Task: estimate the PBEsol result for tetragonal Hf3ZrO8 (space group P-42m).
Answer: lowest zone-centre optic mode frequency (negative when imaginary) 83.01 cm-1